First-principles data

beta-gallium sesquioxide in C2/m, Os on the Ga site (Os_Ga), charge +1, spin 1, on the Ga site with 6 O at a mean 2.00 Å, about Cs symmetry, nucleus: Ga with 4 O at 1.82 to 1.88 Å, 3.38 Å from the atom with the most spin, mean of 2 alike by r2SCAN on HSE06 geometries (remark: the isotropic part lacks core polarization; in a test radical the isotropic part was over 25% off the all-electron value) -> gallium-69 contact hyperfine constant 21.9 MHz, anisotropic part (A∥ − a_iso)/2 of the ⁶⁹Ga hyperfine interaction 1.84 MHz
amorphous In-Ga-Zn-O (In:Ga:Zn = 1:4:1), Zn atom (bonded to 4 O; 2.42 Å from the defect) at an O vacancy holding two H (charge +2; as one H on metal and a hydroxyl; the missing O was bonded to 2 Ga and 1 Zn; nearest metals Ga at 1.9 Å, Ga at 2.2 Å, Zn at 2.6 Å, Ga at 3.0 Å and Ga at 3.6 Å) by HSE06 on r2SCAN geometries (remark: such values missed their lab check; a learned potential made the glass) -> nuclear quadrupole coupling constant C_Q of ⁶⁷Zn 22.1 MHz
LaCl3 bulk in P63/m, etch reaction LaCl3(s) + 3 H(Me2amd)(g) → La(Me2amd)3(g) + 3 HCl(g) (Me2amd = N,N'-dimethylacetamidinate) by HSE06-D3(BJ)//r2SCAN+rVV10 (remark: only r2SCAN+rVV10 has a lab check's verdict) -> overall reaction energy, normalised to the number of atoms removed 5.22 eV
Al(N(CH3)2)2Br(a) → Al(N(CH3)2)2(a) + Br(a) on Al-terminated D0_23-type ZrAl3(110) by r2SCAN+rVV10//rev-vdW-DF2 (remark: the same calculation in rev-vdW-DF2 missed its lab check) -> activation energy from the adsorbed reactant 0.24 eV, ETS relative to the gas-phase reactant -2.97 eV
(CH3)3CNH2 on Mo(110) with preadsorbed ethylbenzene (1.7 molecules/nm²), 1.75 nm² cell, PhEt: ethylbenzene by rev-vdW-DF2 (remark: the search may have missed a lower arrangement of the layer) -> nearest-neighbour N_ads–Mo_surf distance 2.34 angstrom, carbon–carbon bond length in the adsorbate 1.53 angstrom, internal C-N bond length of the adsorbate 1.51 angstrom
bare Co(0001) slab, Al atom (bonded to 4 Co of the surface) of the adsorbed product of the step AlMe* → Al* + Me* (earlier: AlMe3 monomer dissociates at its bond to Me, then the fragment gives Me to the face), at a coverage of 1.19/nm² by RPBE ΔSCF on r2SCAN+rVV10 geometries (remark: not checked against measurements; the product may have lower forms) -> core-level Al 2p3/2 binding-energy shift (relative to Al bonded to 3 C in gaseous AlMe3, after adding the adsorbate-free surface's work function) -2.25 eV
hydroxylated monoclinic HfO2(001), with 7.6 bridging OH per nm², then modified (OH replaced by Br: 0.9 per nm²), recoil ejection of Br from the surface, Br knocked outward at 0° to the surface normal, no atom higher, 1 Br-Hf bond to the substrate, 1.06 nm² supercell at 0 K by r2SCAN molecular dynamics (remark: not checked against measurements; it probably comes clear as an ion, and the cost of making it neutral is counted) -> recoil energy at the ejection threshold 5.68 eV, ratio of the threshold recoil energy Tth to the fixed-atom removal energy E_rem 1.09
the reaction O2* → 2 O* on Ru(0001) precovered with 1.3 hfac per nm², 1.59 nm² cell, hfac: hexafluoroacetylacetonate by harmonic transition-state theory on RPBE//rev-vdW-DF2 (remark: any barrier to entering the layer is left out; no saddle was found on the path) -> base-10 logarithm of the reaction probability per incident gas molecule at 300 °C, if not blocked by the layer 0.0
quartz-type germanium(IV) oxide, vacancy–H complex (v_Ge–H_i), charge 0, C1 symmetry, local vibrational mode: the highest of 4, mainly a stretch of O-H by DFT-r2SCAN -> single-mode anharmonic fundamental ν01 3482 cm^-1, first overtone ν02 (anharmonic) 6778 cm^-1, anharmonic fundamental wavenumber with deuterium substituted for hydrogen 2571 cm^-1, anharmonic H/D frequency ratio 1.354, (ν_anh − ν_harm)/ν_harm -4.9 %
Hf2Si2O5N2 glass, reaction Si-O + NH3 → Si-NH2 + H-O of one molecule with one Si-O bond, at one 1.65 Å bond picked as typical, with the attacked Si bonded to 2 O and 2 N, and the leaving O to 1 Si and 2 Hf at angles of 85° and 133° to the bond, at the transition state by r2SCAN+rVV10 (remark: a learned potential made the glass; other bonds change too; the highest of 2 saddles; a higher saddle may lie on the way) -> ν_imag (rest of the glass frozen) 201 cm^-1, distance of the departing oxygen atom from the attacked silicon atom 1.79 angstrom, d(Si–N) between the attacked atom and the N from the molecule 2.43 angstrom, separation between the incoming molecule's N and the transferred H 1.79 angstrom, distance between the leaving-group oxygen and the transferring hydrogen 1.01 angstrom
surface step CH2C(O)CHCC* + O* → CHC(O)CHCC* + OH* on the (100) face of rhodium by rev-vdW-DF2 (remark: the barrier may be too low, as DFT didn't follow the whole path) -> transition-state C–H bond length for the bond being broken 1.57 angstrom, H-O bond length in the transition state (forming bond) 1.11 angstrom, ν‡ (magnitude of the imaginary frequency, fixed slab) 608 cm^-1, transition-state net Bader charge of the adsorbate -1.45 e, ZPE correction to the forward barrier -0.11 eV
hydroxylated monoclinic ZrO2(-111), with 2.3 terminal OH, 2.3 bridging OH and 2.3 H2O per nm², recoil ejection of H2O from the surface, center-of-mass impulse on H2O along the outward normal, with its O atom 0.23 Å below the highest atom and 1 O-Zr bond to the substrate, cell area 1.33 nm², T = 0 K by r2SCAN+rVV10 on r2SCAN geometries (remark: not checked against measurements) -> E_removal (neutral H2O to infinite separation, unrelaxed) 1.71 eV